At the PBEsol on rescaled r2SCAN geometries level, (100) cleavage through a layer of substitutional Re on Mo sites in cubic molybdenum (No. 229) (1 Re per 4 primitive in-plane unit cells (planar density 2.52 × 10¹⁴ cm⁻²), electrically neutral cell, fracture plane between layers initially 1.58 Å apart) (remark: the same calculation in r2SCAN missed its lab check; may be of another magnetic state) shows a change in relaxed ideal work of fracture per Re atom (energy at the new surface minus that in the bulk, negative if embrittling) of 0.08 eV and a change in relaxed work of separation ΔW_sep/W_sep,0 relative to the pure crystal of 0.4 %.